Simulation summary

A (100)-oriented surface of SnNi$_2$Sc$_2$ [No. 127] (3.6 Å film) was studied in DFT-PBE, where its density of states within about 0.2 eV of the Fermi level equals 0.762 states/eV per atom.

Within MACE-MPA-0 (machine-learned potential), Zn substituting for Ga in ScGaN2 [R-3m] (under +1% of biaxial strain in the (0001) plane ({111} on the underlying cubic axes), 1 in 7) is found to have a substitution energy of 0.13 eV.